HSE06 on r2SCAN geometries gives a Zn atom (bonded to 3 O and 1 H; to 4 O without the defect; 1.85 Å from the defect) at an O vacancy holding one H (charge +1; as H on metal; the missing O was bonded to 4 Zn; nearest metals Zn at 1.8 Å, Zn at 1.9 Å, Zn at 2.6 Å, Zn at 2.7 Å and Zn at 3.1 Å) in amorphous oxide of Ga and Zn in the atomic ratio 1:5 (remark: such values missed their lab check; a learned potential made the glass) a QCC C_Q for Zn-67 of -21.6 MHz.
RPBE//rev-vdW-DF2 predicts that the reaction Al(iPr-amd)(CH3)* → Al(iPr-amd)* + CH3* on Al-terminated NiAl(100) (iPr-amd: N,N'-diisopropylacetamidinate) (remark: this method puts whole depositions too far uphill) has a ΔrE for separately adsorbed species of 0.04 eV.
r2SCAN on r2SCAN+rVV10 geometries predicts that an O atom (bonded to N of the surface) of reacted O3 (split into OH (with H from the slab, on Si), O (on Si) and O (on N)) on β-Si3N4(0001) with 6.0 Si-H and 6.0 NH per nm² (θ = 0.67 nm⁻²) (remark: other products may be lower) has a Bader atomic charge q(O) in the electronic ground state of -0.33 e.
HSE06-D3(BJ)//r2SCAN+rVV10 predicts that the reaction H2S(g) → SH* + H* (dissociative adsorption) at two atoms of one trimer (bare As and bare As) on GaAs (111)B (clean, 2x2 reconstruction) (1.66 nm² slab cell) (remark: not checked against measurements; other bonds change too) has an E_rxn (product vs. separated reactants) of 1.28 eV.
r2SCAN+rVV10 predicts that a surface Zr atom (bonded to 6 O, and to S of the adsorbate; 1.1 Å below the adsorbate-free surface's top heavy atom) beside intact adsorbed BuSH on bare (-111) surface of monoclinic ZrO2 (θ = 0.75 nm⁻²) (remark: at best metastable, as a reacted form is lower) has a smallest bond length d(Zr–O) of 2.09 Å, a longest Zr-O bond distance of 2.29 Å and a Zr–S(ads) bond length of 2.82 Å.
HSE06 on r2SCAN geometries gives an In atom (bonded to 6 O at 2.08 to 2.25 Å) in amorphous oxide of In and Zn in the atomic ratio 1:2 (undefected host, quenched structure no. 5) (remark: such values missed their lab check, which had only other elements; a learned potential made the glass) a ¹¹⁵In quadrupolar coupling constant C_Q of -163 MHz.
r2SCAN meta-GGA gives Rh at a substitutional site in cubic diamond (C) (spin magnetic moments of 0 and 1 μB in charge states +1 and 0, respectively) (remark: such values missed their lab check) a full width at half maximum of the emission band at 0 K for hole capture at charge 0 of 0.25 eV.
r2SCAN meta-GGA gives an In atom (neighbours O at 2.07, 2.16, 2.23 and 2.24 Å; nearest metal In at 3.17 Å; 1.92 Å from the defect) with the most spin in its sphere at an O vacancy holding one H (charge 0; as H on metal; the missing O was bonded to 2 In and 1 Zn; nearest metals In at 1.9 Å, In at 2.1 Å, Zn at 2.1 Å, Ga at 3.3 Å and Zn at 3.4 Å) in a-InGaZnO4 (cooling rate 3 K/ps) (remark: a learned potential made the glass; it may ionize in a larger cell; this form is never the stable one in HSE06) an integrated s spin density within the atom's PAW sphere of 0.109 electrons, a p-orbital spin population in the atom's PAW sphere of 0.048 electrons and a d-projected spin population within the atomic PAW sphere of 0.003 electrons.